gas-phase reaction Lu(OtBu)3 → Lu(OH)(OtBu)2 + Me2C=CH2 / r2SCAN-D4//PBE0-D3(BJ) (remark: not checked against measurements) / reaction enthalpy change, ΔH_rxn (298 K): 68.4 kJ mol⁻¹
gas-phase reaction PH2(iBu) → PH + isobutane / ωB97M(2)//PBE0-D3(BJ) (remark: not checked against measurements) / reaction enthalpy change, ΔH_rxn (298 K): 191.8 kJ mol⁻¹
the gas-phase reaction Zn(NEt2)2 → ZnH(NEt2) + EtN=CHMe / CCSD(T)//PBE0-D3(BJ) (remark: not checked against measurements) / reaction enthalpy change, ΔH_rxn (298 K): 97.7 kJ mol⁻¹
reaction WO2Cl2(g) + SiH4(g) → WO2(SiH3)Cl(g) + HCl(g) / ωB97M-V//ωB97X-D3(BJ) (remark: not checked against measurements) / enthalpy change from reactants to products at 298 K: 113.1 kJ mol⁻¹ / ΔG of reaction at 100 °C and 1 bar: 106.5 kJ mol⁻¹ / ΔG of reaction at 200 °C and 1 bar: 104.7 kJ mol⁻¹ / ΔG of reaction at 300 °C and 1 bar: 102.8 kJ mol⁻¹ / ΔG of reaction at 400 °C and 1 bar: 100.9 kJ mol⁻¹
gas-phase reaction Zn(N(CH3)2)(C2H5) → ZnH(C2H5) + CH3NCH2 / RPBE//PBE0-D3(BJ) (remark: not checked against measurements) / molar enthalpy of reaction at 298 K: 72.6 kJ mol⁻¹
ligand redistribution MoF5(g) + AlH3(g) → MoHF4(g) + AlH2F(g) / PBE0-D3(BJ)//ωB97X-D3(BJ) (remark: not checked against measurements) / enthalpy change from reactants to products at 298 K: -94.6 kJ mol⁻¹
the gas-phase reaction CH3CH(CH3)NCCH2 → CH3CHCH3 + CH2CN / PBE0-D3(BJ) (remark: not checked against measurements) / molar enthalpy of reaction at 298 K: 223.2 kJ mol⁻¹ / entropy of reaction at 298 K and 1 bar: 191 J/(mol K)
gas-phase reaction Ta(iBu)F4 → TaHF4 + Me2C=CH2 / CCSD(T)//PBE0-D3(BJ) (remark: not checked against measurements) / reaction enthalpy change, ΔH_rxn (298 K): 123.5 kJ mol⁻¹
the gas-phase reaction SiI3N(C(CH3)(NCH3))(CH3) → SiI3NHCH3 + CH3NCCH2 / rev-vdW-DF2//PBE0-D3(BJ) (remark: not checked against measurements) / molar enthalpy of reaction at 298 K: 156.4 kJ mol⁻¹
gas-phase reaction SiF3I → SiF3 + I / ωB97M-V//PBE0-D3(BJ) / molar enthalpy of reaction at 298 K: 325.2 kJ mol⁻¹
gas-phase reaction TaCl4(NiPr2) → TaCl4(NHiPr) + propene / ωB97M(2)//PBE0-D3(BJ) (remark: not checked against measurements) / reaction enthalpy change, ΔH_rxn (298 K): 74.2 kJ mol⁻¹
the gas-phase reaction SiH3(NC4H8) → SiH2 + pyrrolidine, NC4H8: pyrrolidino / r2SCAN-D4//PBE0-D3(BJ) (remark: not checked against measurements) / reaction enthalpy change, ΔH_rxn (298 K): 295.3 kJ mol⁻¹
ligand redistribution GeCl4(g) + BH3(g) → GeHCl3(g) + BH2Cl(g) / r2SCAN-D4//ωB97X-D3(BJ) (remark: not checked against measurements) / enthalpy change from reactants to products at 298 K: -42.6 kJ mol⁻¹
gas-phase reaction BHI2 → BI + HI / rev-vdW-DF2//PBE0-D3(BJ) (remark: not checked against measurements) / molar enthalpy of reaction at 298 K: 335.0 kJ mol⁻¹
gas-phase reaction between TaF5 and atomic H yielding TaF4 and HF by abstraction / ωB97M-V//ωB97X-D3(BJ) (remark: this method missed its lab check on transition metals' reaction enthalpies; strong spin-orbit coupling is left out) / enthalpy change from reactants to products at 298 K: 11.7 kJ mol⁻¹ / ΔG of reaction at 100 °C and 1 bar: -6.9 kJ mol⁻¹ / ΔG of reaction at 200 °C and 1 bar: -11.8 kJ mol⁻¹ / ΔG of reaction at 300 °C and 1 bar: -16.5 kJ mol⁻¹ / ΔG of reaction at 400 °C and 1 bar: -21.0 kJ mol⁻¹
the gas-phase reaction Zn(OMe)2 + HF → ZnF(OMe) + MeOH / ωB97M-V//PBE0-D3(BJ) (remark: not checked against measurements) / reaction enthalpy change, ΔH_rxn (298 K): -38.3 kJ mol⁻¹ / Gibbs free energy change of the reaction at 298 K and 1 bar: -43 kJ mol⁻¹ / Gibbs free energy change of the reaction at 500 K and 1 bar: -47 kJ mol⁻¹ / Gibbs free energy change of the reaction at 700 K and 1 bar: -52 kJ mol⁻¹
gas-phase reaction Al(CH3CH(CH2)CH3)2(acac) → Al(CH3CH(CH2)CH3)2 + acac, acac: acetylacetonate / rev-vdW-DF2//PBE0-D3(BJ) (remark: not checked against measurements) / molar enthalpy of reaction at 298 K: 550.1 kJ mol⁻¹
the gas-phase reaction MoCl5 + Si(NH2)4 → Mo(NH2)Cl4 + SiCl(NH2)3, second reactant: a molecular model of an amino group; surface modeled: silicon nitride / PW6B95-D3(BJ)//ωB97X-D3(BJ) (remark: not checked against measurements) / enthalpy change from reactants to products at 298 K: -61.5 kJ mol⁻¹
gas-phase reaction between IrCl3 and atomic H yielding IrCl2 and HCl by abstraction / PW6B95-D3(BJ)//ωB97X-D3(BJ) (remark: the same calculation in ωB97M-V missed its lab check on transition metals' reaction enthalpies; strong spin-orbit coupling is left out) / enthalpy change from reactants to products at 298 K: -184.7 kJ mol⁻¹
gas-phase reaction SiBr3I → SiBr2I + Br / CCSD(T)//PBE0-D3(BJ) (remark: not checked against measurements) / molar enthalpy of reaction at 298 K: 359.4 kJ mol⁻¹
oxidative addition reaction [Rh(acac)] + SiH4 → [RhH(SiH3)(acac)] in the gas phase, acac: acetylacetonate / r2SCAN-D4//ωB97X-D3(BJ) (remark: the same calculation in ωB97M-V missed its lab check on transition metals' reaction enthalpies; a ground state's spin is unsure; the bond is only partly broken in the product) / enthalpy change from reactants to products at 298 K: -235.5 kJ mol⁻¹
gas-phase reaction PtCl2(CO)2 → PtCl2(CO) + CO / ωB97M(2)//PBE0-D3(BJ) (remark: not checked against measurements) / molar enthalpy of reaction at 298 K: 176.4 kJ mol⁻¹
gas-phase reaction La(OMe)3 + H2O → La(OH)(OMe)2 + MeOH / ωB97M-V//PBE0-D3(BJ) (remark: not checked against measurements) / reaction enthalpy change, ΔH_rxn (298 K): 4.3 kJ mol⁻¹ / Gibbs free energy change of the reaction at 298 K and 1 bar: -1 kJ mol⁻¹ / Gibbs free energy change of the reaction at 500 K and 1 bar: -6 kJ mol⁻¹ / Gibbs free energy change of the reaction at 700 K and 1 bar: -12 kJ mol⁻¹
gas-phase reaction Al(CH3CH(CH2)CH3)2F → Al(CH3CH(CH2)CH3)(CH3)F + CH3CHCH2 / RPBE//PBE0-D3(BJ) (remark: not checked against measurements) / molar enthalpy of reaction at 298 K: 35.9 kJ mol⁻¹